First-principles data

1. monoclinic P21/c HfO2 with 12.5% cation-site Gd doping and 3.12% of O sites vacant for charge compensation, stress-free, one quasi-random Hf28Gd4O62 cell: r2SCAN+rVV10 (remark: not checked against measurements) relative energy with respect to the ferroelectric Pca2_1 phase -16.5 meV per formula unit
2. isolated neutral Os–Au atom pair, lowest electronic state found, head-on collision, by centre-of-mass energy: scalar-relativistic MP2 (remark: not checked against measurements; lacks spin-orbit coupling, which matters here) distance of closest approach at 10 eV 1.725 Å, distance of closest approach at 30 eV 1.511 Å, distance of closest approach at 100 eV 1.251 Å
3. SiN:H (amorphous, H content 20 at.%, model Si44N62H26), one CO2 molecule, at one cell's lowest site, centred 2.11 Å from the nearest atom of the undisturbed glass, closest contact O to H 2.07 Å: PBE0-D3(BJ) on r2SCAN+rVV10 geometries (remark: not checked against measurements; the glass is a bond-switching model; for the intact gas, which may also react with the glass) dissolution energy (referenced to the free gas, negative if favorable) -0.18 eV
4. indium gallium zinc oxide (P2/m), (N_O + V_O) complex, with its cations ordered, on the O site with 2 Ga + 2 Zn neighbours at a mean 1.99 Å and the O site with 2 Ga + 2 Zn neighbours at a mean 2.03 Å, net spin 1 μB at charge 0 and 0 μB at charge -1: HSE06 + one-dimensional multiphonon theory (remark: one charge is never the lowest (negative U); such values missed their lab check badly, and real capture can be far faster) σn (direct multiphonon, 300 K, q = 0) 7.1e-16 cm², σn (direct multiphonon, 150 K, q = 0) 2.1e-17 cm², σn (direct multiphonon, 450 K, q = 0) 2.8e-15 cm², electron capture coefficient Cn at 300 K by direct multiphonon capture, initial charge state 0 1.7e-08 cm³/s, apparent activation energy for thermally activated electron capture, from σn(T) near 300 K, capture at charge 0 0.10 eV
5. aqueous SiF3-OSi(OSiH3)3 + F⁻ reaction (Si–O cleavage, SiO2 cluster model), 3 further explicit waters, etchant at 1 mol/L, an alternative to the lowest path found, associative path: ωB97M-V/C-PCM//B3LYP-D4 (remark: this method missed its lab check; rough, as a constrained structure stands in for a saddle) effective activation Gibbs energy at 25 °C (maximum rise above the lowest preceding minimum, reactants included) 43.1 kJ/mol
6. a-HfO2/a-InGaZn4O7 stack, Ga atom (bonded to 3 O at 1.80 to 1.87 Å and 1 F at 1.91 Å; bonded to the added F; 0.4 Å into the amorphous InGaZn4O7 from the interface) at an O vacancy with added F (charge +1; 0.3 Å into the amorphous InGaZn4O7 from the interface) in a stack: HSE06 ΔSCF (remark: atoms' shifts narrowly missed their lab check; one small model of the interface) Ga 2p binding energy shift with respect to the same atom without the defect 0.69 eV
7. SiH3(NEt2) adsorbed on bare Mo(110), coverage 0.89 per nm², intact: r2SCAN+rVV10 (remark: at best metastable, as a reacted form is lower in r2SCAN+rVV10) shortest bond from adsorbate Si to surface Mo 2.54 Å, shortest bond from adsorbate N to surface Mo 2.33 Å, shortest bond from adsorbate H to surface Mo 1.81 Å, largest Si-H bond length change upon adsorption 0.227 Å, largest Si-N bond length change upon adsorption 0.129 Å, largest C-N bond length change upon adsorption 0.029 Å
8. the reaction Rh(CH2CHCHCH)(Cp)* → Rh(Cp)* + CH2CHCHCH* on Rh(111): rev-vdW-DF2 (remark: this method missed its lab check) Ea from the adsorbed reactant 0.17 eV
9. layered hexagonal GaN, held flat, with Si substituted on 18.8% of cation sites and 6.25% of cation sites left vacant for charge compensation, stress-free, one quasi-random Ga36Si9N48 cell: GGA-PBEsol (remark: not checked against measurements) unit-cell parameter a 3.244 Å, unit-cell edge c 4.670 Å
10. barium-doped Hf0.5Zr0.5O2, antipolar orthorhombic phase (Pbca), 3.12% of cation sites doped, 1.56% of oxygen sites vacant as compensation, stress-free, one quasi-random Zr16Hf15BaO63 cell: GGA-PBEsol (remark: not checked against measurements) shortest axis of the pseudocubic unit cell 5.011 Å, pseudocubic lattice parameter bpc, with apc ≤ bpc ≤ cpc 5.092 Å, longest pseudocubic lattice parameter 5.256 Å
11. amorphous HfO2 with 6.7 OH per nm², reaction O-H* + HfI4 → O-HfI3* + HI at a full inhibitor layer of butanethiol (bound by BuSH + OH* → C4H9S* + H2O; 3.3 per nm²), less one molecule per cell,, 1.19 nm² cell, gas at 10 Pa: transition-state theory on rev-vdW-DF2//r2SCAN+rVV10 (remark: not checked against measurements; an unconfirmed saddle; one patch of a glass that a learned potential made; the separated products may be too high; with estimated vibrations) log10 of the net rate per site in s⁻¹ at 150 °C, for this reaction in the absence of competing ones 3.9, log10 of the net rate per site in s⁻¹ at 250 °C, for this reaction in the absence of competing ones 3.8, log10 of the net rate per site in s⁻¹ at 350 °C, for this reaction in the absence of competing ones 3.3
12. an adlayer of Me-amd on Ni(111), 1.32 nm² cell, Me-amd: N,N'-dimethylacetamidinate: r2SCAN+rVV10//rev-vdW-DF2 (remark: not checked against measurements; a forced packing, past saturation; its magnetic state may differ from rev-vdW-DF2's) E_f/adsorbate (mean) at 4.5 per nm², gas references CH4, NH3 and H2 4.48 eV
13. hydrogenated amorphous silicon carbonitride (SiCN:H) with 39% H (modelled as Si36N22C28H54), reaction Si-N + HBr → Si-Br + H-N of one molecule with one Si-N bond, at one 1.76 Å bond picked as typical, with the attacked Si bonded to 1 H, 1 N and 2 C, and the leaving N to 3 Si at angles of 106° and 117° to the bond: rev-vdW-DF2 on r2SCAN+rVV10 geometries (remark: barely checked against measurements; the glass is a bond-switching model; probably about 0.2 eV too low, to judge by coupled cluster on molecules; the highest of 2 saddles; next to no barrier is left with zero-point energy) ETS − E(lowest state of the molecule beside the bond) 0.01 eV
14. a-SiO2 (4.1 OH/nm²), O atom (in a molecule with no bond to the surface; bonded to C and Si; accepting an H bond from O; one of 2 alike) of intact adsorbed SiPh(OMe)3, coverage 0.69 per nm²: HSE06 ΔSCF on r2SCAN+rVV10 geometries (remark: its lab check passed, but had no case like this; one small patch, and a learned potential made the glass; the surface is metastable, as it has a lower form) O 1s XPS peak position on a binding-energy scale zeroed at the adsorbate-free surface's vacuum level and calibrated with one measured line 538.19 eV, O 1s CLS relative to the substrate component 0.02 eV
15. α-AlF3(01-12) at its fivefold site, reaction Al(NH2)2* + F* + NH3(g) → Al(NH2)3* + HF(g) at a top Al atom (originally bonded to 5 F), 1.92 nm² cell: HSE06-D3(BJ)//r2SCAN+rVV10 (remark: not checked against measurements; a state may be metastable) ligand uptake energy (negative = exothermic) 1.29 eV
16. ordered Hf0.5Zr0.5O2 (Cmmm), Ta_i: DD-RSH-CAM (remark: a lower state may be missing; an unsure finite-size correction; a charge may not be stable; this method missed its lab check on levels) luminescence band width at 300 K for capture of a hole by the defect with charge +4 0.78 eV
17. gaseous Ru(N2)⁺, quartet, cation of: (dinitrogen)ruthenium: ωB97X-D3(BJ) ω_1 (harmonic, 4 modes in ascending order) 229 1/cm, ω_2 (harmonic, 4 modes in ascending order) 230 1/cm, ω_3 (harmonic, 4 modes in ascending order) 248 1/cm, ω_4 (harmonic, 4 modes in ascending order) 2480 1/cm
18. gaseous RuCl2⁻, quartet, anion of: ruthenium dichloride: ωB97X-D3(BJ) charge on the Ru atom from Hirshfeld population analysis (HPA) -0.06 e, partial charge per Cl atom (Hirshfeld) -0.47 e, Hirshfeld spin density on Ru 2.74, Hirshfeld spin on each Cl 0.13
19. V_O + S near the interface of a-HfO2 on a-InGaZnO4, 0.8 Å into the amorphous InGaZnO4 from interface 1: HSE (remark: one site in one model; a nearby site is lower; a lower state of another sort isn't counted; includes a wider rearrangement of the stack; a lower structure may be missing; the passivant doesn't stay bonded at the defect; not checked against measurements) passivation reaction energy (negative if exothermic) exchanging atoms with orthorhombic S8 (Fermi level at mid-gap of amorphous InGaZnO4) -1.62 eV, passivation reaction energy (negative if exothermic) from H2S, releasing H2, Fermi level at mid-gap of amorphous InGaZnO4 -1.20 eV
20. isolated neutral Ne–V atom pair, lowest electronic state found, relative to the separate atoms: scalar-relativistic ωB97M-V (remark: not checked against measurements) V(r = 0.125 Å) 11305.1 eV, V(r = 0.15 Å) 8221.3 eV, V(r = 0.2 Å) 4708.2 eV, V(r = 0.25 Å) 2932.6 eV, V(r = 0.3 Å) 1963.8 eV, V(r = 0.35 Å) 1390.0 eV
21. zinc(II) sulfide (F-43m), glide on (111) with slip vector 1/2[1-10], in the shuffle set, under 3% tensile strain along the plane's normal, counting the work against that constant stress: HSE06 on r2SCAN geometries (remark: not checked against measurements) unstable stacking fault energy γ_usf with in-plane relaxation also allowed 866 mJ/m²
22. reaction ring-C6* → chain-C6* on Ni/Si-terminated NiSi(111), chain-C6: a chain of bare carbon atoms, ring-C6: a ring of bare carbon atoms: harmonic transition-state theory on RPBE//rev-vdW-DF2 (remark: the surface itself rearranges) log10 k_fwd (s⁻¹) at 200 °C -9.2, log10 k_fwd (s⁻¹) at 300 °C -5.0, log10 k_fwd (s⁻¹) at 400 °C -2.2, log₁₀ of the backward rate constant kb (s⁻¹) at 300 °C 4.3
23. wurtzite Al0.67Sc0.33N(0001) thin-film capacitor with its top and bottom Pt(111) electrodes shorted together, 8 cation planes thick, ordered alloy with zigzag chains of the rarer cation, fcc Pt strained to fit the film, abrupt single-domain model: PBEsol in Quantum ESPRESSO on r2SCAN+rVV10 geometries (remark: the same calculation in HSE06 missed its lab check) n-type Schottky barrier with polarisation pointing away from the interface 1.56 eV, electron Schottky barrier height with polarization pointing toward the interface 1.89 eV, hole barrier height for polarization directed away from the interface 1.30 eV, p-type SBH (polarization into the interface) 0.98 eV
24. single chromium atom on free-standing graphene with a V6 hexavacancy (one ring): r2SCAN+rVV10 (remark: this method missed its lab check) E_ads at the most favorable site, referenced to the isolated atom, positive for binding 6.00 eV, energy at the most stable site relative to bulk Cr -2.25 eV, energy of the most strongly bound site measured from the adatom state on the pristine sheet -5.58 eV